Computed values

With PBEsol, we obtain for tetragonal LaNiRuGe2 (P4/nmm, #129) a cell volume per atom of 17.3 Å³ per atom.